DFT results

1. low-cristobalite SiO2(101) (single-silanol coverage: 4.9 nm⁻²), band of the O-H stretch of OH bonded to Si (one mode per cell) at the reacting site after the step O-SiMe3* + MoO2Cl2 → O-MoO2Cl* + SiMe3Cl (earlier: SiMe3(NMe2) binds at O-H and loses NMe2 as HNMe2), cell covering 1.6 square nanometres: r2SCAN+rVV10 (remark: not checked against measurements; the product may have lower forms) infrared intensity I_⊥ (per cell, field perpendicular to the surface plane) 42 km/mol